gaseous MoO2(Me-amd)⁻, singlet, anion of: (N,N'-dimethylacetamidinato)dioxomolybdenum
functional: ωB97X-D3(BJ)
Mo–O distance (center to ligand): 1.736 angstrom
Mo–N distance (center to ligand): 2.117 angstrom
angle between two Mo–N bonds: 63 deg
minimum bond angle θ(N–Mo–O): 107 deg
maximum N-Mo-O angle: 121 deg
angle between two Mo–O bonds: 123 deg

single gas-phase pair of neutral Ba and Ta atoms, energetically most favorable electronic state identified
functional: scalar-relativistic r2SCAN
energy gap between the two lowest electronic configurations found at 0.4 Å: 0.27 eV
energy gap between the two lowest electronic configurations found at 1.1 Å: 0.76 eV
energy gap between the two lowest electronic configurations found at 1.2 Å: 0.53 eV
energy gap between the two lowest electronic configurations found at 1.3 Å: 0.22 eV
energy gap between the two lowest electronic configurations found at 1.4 Å: 0.67 eV
energy gap between the two lowest electronic configurations found at 1.5 Å: 0.20 eV

transition state 2 of the Si(NH<sub>2</sub>)<sub>2</sub>F-NHSiH<sub>3</sub> + HF<sub>2</sub>⁻ reaction in water (Si-N cleavage, silicon nitride cluster model), 6 further explicit waters, etchant at 1 mol/L, associative path; at this point: 2 H transfers
functional: B3LYP-D4/C-PCM
Si–N distance to the leaving group: 1.734 angstrom
magnitude of the unstable-mode frequency: 662 cm^-1

Si DB (back bonds: 2 Ge, 1 O) near the HfO<sub>2</sub>/SiO<sub>2</sub>/Si<sub>0.75</sub>Ge<sub>0.25</sub>(001) interface (Si<sub>0.75</sub>Ge<sub>0.25</sub> pseudomorphic to Si), 0.4 Å into the Si0.75Ge0.25 from interface 4, the lower (001) face of Si0.75Ge0.25 against SiO2, total charge 0, reaction: Si• + H2 → Si-H + H
functional: HISS + transition-state theory with a kT/h prefactor
remark: one path at one site in one model; the released atom ends up bonded, not free; the same calculation in HSE06 missed its lab check
log10(k<sub>f</sub>/s⁻¹) with zero-point energy correction at 125 °C: 2.3
log10(k<sub>f</sub>/s⁻¹) with zero-point energy correction at 400 °C: 6.9

gaseous GeH2(tBu), name: (tert-butyl)dihydridogermanium
functional: CCSD(T)//ωB97X-D3(BJ)
remark: not checked against measurements
IP_vert: 7.82 eV
adiabatic ionization potential: 7.03 eV
EA_vert: 0.97 eV
AEA: 1.60 eV
anion VDE: 2.10 eV

gas-phase dissociative electron attachment e⁻ + SiF3(NHtBu) → SiF3⁻ + NHtBu
functional: ωB97M-V//ωB97X-D3(BJ)
remark: not checked against measurements
thermochemical reaction threshold ΔE(0 K): 2.40 eV

gaseous MoCl(OiPr), name: chloro(isopropoxo)molybdenum
functional: ωB97M-V//ωB97X-D3(BJ)
remark: not checked against measurements
AEA: 1.42 eV

vacuum-separated Hf<sub>0.5</sub>Zr<sub>0.5</sub>O<sub>2</sub> (110) slab containing 8 cation planes and constructed from the non-centrosymmetric orthorhombic structure (space group Pca2_1), clean slab, biaxial strain of +3%, polar axis along c, alternating Hf/Zr layers
functional: r2SCAN on r2SCAN+rVV10 geometries
remark: not checked against measurements
surface energy γ (mean of both faces, relative to the equally strained crystal): 1.57 J m⁻²
energy above the unstrained bulk P21/c phase: 597.9 meV per cation
energy of the equally strained parent crystal relative to the unstrained bulk monoclinic (P21/c) phase: 118.9 meV per cation
absolute vacuum-level difference between the two surfaces: 0.00 eV